Task: estimate the DFT (LDA) result for Fe substituting for Ga in InGaSe2 (space group P-3m1) (under -1.2% of biaxial strain in the (0001) plane, 12.5% Fe) (remark: doubtful).
Answer: net spin moment of the cell 3.075 μB and largest spin moment on one atom 3.030 μB

Q: What does r2SCAN+rVV10 give for Sn2PbGe5Te2Se6 (space group Cm, no. 8) (remark: doubtful: it includes the strain energy of another functional's geometry)?
A: The energy of mixing from SnGe3TeSe3 and SnPb3TeSe3 in the Pm structure is 22.55 meV/atom.

Task: estimate the vdW-DF-C09 result for the (11-20) surface of SnGeSeTe (space group R3m, no. 160) (10.6 Å thick film).
Answer: ionization potential 4.7 eV

Experimentally, bulk AlAs (F-43m) has a band gap of 2.16 eV (298 K).
Q: What does HSE06@PBE give for the (110) surface of B3 aluminum arsenide (14.1 Å thick film)?
A: The calculated band gap is 1.5 eV.

Task: estimate the DFT (LDA) result for a 2D sheet of ordered Hf0.8Zr0.2Se2 (space group C2/m, no. 12) (1 monolayer).
Answer: electron affinity 5.3 eV

Q: What does PET-OMAD-S+D3(BJ) (machine-learned potential) give for a sheet of WSSe (space group P-3m1) (4 layers)?
A: The cleavage energy is 0.9 J/m².

Task: estimate the PET-MAD-S 1.6 (machine-learned potential) result for the Ta_i^× defect in TaPtSe4 (space group P-3m1, no. 164) (24-atom simulation cell, with respect to the elemental phases) (remark: doubtful: it includes the strain energy of another functional's geometry).
Answer: defect formation energy 0.2 eV

Q: What does DFT-PBE give for the Sb_Ti defect in a sheet of TiS2 (titanium disulfide) (site fraction 1/12) (remark: doubtful: it includes the strain energy of another functional's geometry)?
A: The substitution energy is 3.9 eV.

Q: What does DFT (r2SCAN) give for a 2D sheet of GeCr2SiSe6 (space group R3, no. 146) (2L)?
A: The calculated band gap is 1.2 eV.

Task: estimate the hybrid DFT (HSE06) result for a sheet of SnSb2Se2Te2 (space group R3m) (1 layer).
Answer: calculated smallest direct gap 0.617 eV

Task: estimate the SevenNet-l3i5+D3(BJ) (machine-learned potential) result for WMoS2Se2 (space group Pm).
Answer: bulk modulus 56 GPa

Task: estimate the DFT-PBE result for ordered Sn0.5Ge0.5Se2 (space group P2/m, no. 10) (remark: doubtful).
Answer: density of states within about 0.2 eV of the Fermi level 0.133 states/eV per atom

Measurements on Sb2Se3 (Pnma) find an electron affinity of 4.15 eV.
Task: estimate the PBE+rVV10L result for a 2D sheet of Sb2Se3 (antimony selenide) (space group Pnma, no. 62) (1 monolayer).
Answer: electron affinity 4.4 eV

Task: estimate the MACE-MPA-0 (machine-learned potential) result for ScInAl2N4 (space group Imma, no. 74).
Answer: volume 10 Å³ per atom

Task: estimate the DFT (LDA) result for a neutral Ge interstitial in Ba2ZnGe2O7 (space group P-421m) (24-atom cell, from the pure elements) (remark: doubtful: it includes the strain energy of another functional's geometry).
Answer: defect formation energy 2.6 eV

Measurements on ZrO2 (P21/c) find a band gap of 5.83 eV (monoclinic, direct).
Task: estimate the HSE06@PBE result for baddeleyite (zirconia).
Answer: calculated band gap 5.6 eV